crystal; system; method; remark; result
amorphous InZnO_x (In/Zn = 1/5); "Zn atom (bonded to 4 O; 3.40 Å from the defect) at an O vacancy (charge 0; the missing O was bonded to 4 Zn; nearest metals Zn at 1.6 Å, Zn at 1.7 Å, Zn at 1.8 Å, Zn at 2.5 Å and In at 3.0 Å)"; HSE06 on r2SCAN geometries; "such values missed their lab check; a learned potential made the glass; it may ionize in a larger cell"; quadrupole coupling C_Q of ⁶⁷Zn 19.4 MHz
amorphous GaZnO_x (Ga/Zn = 1/5); "Zn atom (bonded to 4 O; 2.93 Å from the defect) at an O vacancy holding one H (charge +1; as H on metal; the missing O was bonded to 4 Zn; nearest metals Zn at 1.6 Å, Zn at 2.0 Å, Zn at 2.1 Å, Zn at 2.9 Å and Zn at 3.5 Å)"; LAK on r2SCAN geometries; "such values missed their lab check; a learned potential made the glass"; quadrupole coupling C_Q of ⁶⁷Zn 23.9 MHz
amorphous InGaZnO_x (In/Ga/Zn molar ratio 2/1/3); "Zn atom (bonded to 5 O; 2.71 Å from the defect) at interstitial H (charge +1; as a hydroxyl; nearest metals In at 2.5 Å, In at 2.6 Å, Ga at 2.6 Å, Zn at 2.7 Å and In at 2.7 Å)"; r²SCAN; "such values missed their lab check; a learned potential made the glass"; "quadrupole coupling C_Q of ⁶⁷Zn -21.8 MHz; field-gradient asymmetry η 0.49"
amorphous Ga-Zn oxide (Ga:Zn = 1:2); "Zn atom (bonded to 4 O; 3.47 Å from the defect) at an O vacancy holding one H (charge -1; as H on metal; the missing O was bonded to 1 Ga and 2 Zn; nearest metals Zn at 1.4 Å, Ga at 1.6 Å, Zn at 2.3 Å, Zn at 3.2 Å and Zn at 3.3 Å)"; HSE06 on r2SCAN geometries; "such values missed their lab check; a learned potential made the glass; metals trap two of the electrons, and in HSE06 such forms are almost never as stable as charge +1"; quadrupole coupling C_Q of ⁶⁷Zn -19.2 MHz
amorphous GaZnO_x (Ga/Zn = 1/1); Zn atom (bonded to 5 O at 1.95 to 2.30 Å), quenched structure 4, no defects; r²SCAN; "such values missed their lab check; a learned potential made the glass"; "quadrupole coupling C_Q of ⁶⁷Zn 31.7 MHz; field-gradient asymmetry η 0.78"
amorphous Ga-Zn oxide (Ga:Zn = 2:1); Zn atom (bonded to 4 O at 1.92 to 2.09 Å), defect-free, quenched sample 3; r²SCAN; "such values missed their lab check; a learned potential made the glass"; "quadrupole coupling C_Q of ⁶⁷Zn -15.1 MHz; field-gradient asymmetry η 0.53"
amorphous InZnO_x (In/Zn = 1/2); "Zn atom (bonded to 4 O; 2.94 Å from the defect) at an O vacancy holding two H (charge +2; as one H on metal and a hydroxyl; the missing O was bonded to 2 In and 2 Zn; nearest metals Zn at 1.9 Å, In at 2.4 Å, Zn at 2.7 Å, In at 2.7 Å and Zn at 3.1 Å)"; LAK on r2SCAN geometries; "such values missed their lab check; a learned potential made the glass; the sign means little, as η is near 1"; quadrupole coupling C_Q of ⁶⁷Zn -16.5 MHz